- NbNi2Rh (001) surface (Pmmn), 9.2 Å film: DFT (PBEsol) near-Fermi-level density of states (DOS, window half-width ≈ 0.2 eV) 0.796 states/eV per atom
- AuBr7Cs2 (I4/mmm), neutral bromine-site vacancy (VBr) (next to 1 Br), 30-atom cell: r2SCAN meta-GGA average outward displacement of the defect's nearest neighbors -2.355 Å, maximum atomic displacement in the host lattice 2.355 Å
- NbO6Ta2 (P4_2/mnm), neutral niobium-site vacancy (VNb), 36-atom cell, from the pure elements: WC (remark: doubtful: it includes the strain energy of another functional's geometry) E_f 1.15 eV
- Ir3Sc2Sn2 (R3m), neutral tin-on-iridium antisite (SnIr) (site 2 of 3), 28-atom cell, from the pure elements: SOGGA (remark: doubtful: it includes the strain energy of another functional's geometry) E_f 1.96 eV
- In4Pd3Pt (R-3m), neutral interstitial hydrogen atom (H_{i}), 32-atom cell, from the pure elements: PET-MAD-S 1.6 (machine-learned potential) E_f 0.74 eV
- KTlCl2 (Fm-3m), (110) surface, 10.6 Å film: WC IP 5.63 eV
- BaSrOsRhO6 (R3): r2SCAN meta-GGA optical reflectivity at a wavelength of 589 nm 40.24 %, refractive index at a wavelength of 589 nm 2.222, k at 589 nm 2.119, refractive index at a wavelength of 193 nm 1.585, k at 193 nm 0.900
- As2Nb3P2Ta (P1), substitutional tungsten impurity at the niobium site (WNb) (next to 2 As and 4 P), 1 in 9: SCAN calculated HOMO-LUMO gap 0.000 eV
- Sr2Zn2Sb2O (P63/mmc), neutral Sr interstitial, 42-atom cell: B1WC calculated max. energy gap near E_F 0.934 eV, largest atomic spin magnetic moment 0.000 Bohr magnetons
- SrBeAsH (P4/nmm), neutral Be vacancy, 32-atom cell: r²SCAN+rVV10 calculated max. energy gap near E_F 1.313 eV, calculated HOMO-LUMO gap 0.000 eV
- CuORb (I4/mmm), substitutional cadmium impurity at the copper site (CdCu), 1 in 12: r2SCAN meta-GGA substitutional energy 1.17 eV
- La8Zn (110) surface (I4/mmm), 7.5 Å film: r²SCAN+SOC (remark: doubtful: it includes the strain energy of another functional's geometry) surface energy per unit area 0.73 J m-2
- Mg2CoBr6 (P-31m), sheet, 2 layers: HSE06 hybrid DFT calculated E_gap 3.78 eV
- Y3PdZn3Si2 (P31m), neutral Zn vacancy, 27-atom cell: HSE06 hybrid DFT near-Fermi-level density of states (DOS, window half-width ≈ 0.4 eV) 0.335 states/eV per atom
- Ca8Ga2Si (C2/m): WC near-Fermi-level density of states (DOS, window half-width ≈ 0.4 eV) 0.618 states/eV per atom
- LiZrRhSn (F-43m): N12 mean electronic dielectric constant ε_∞ 18.32, n_∞ (orientational average) 4.280, extraordinary minus ordinary refractive index 0.000